We ran PBEsol on Fe9MnPtPd [Pm] and found that its mean Mn-site bond distance (CN = 8) is 2.440 Å.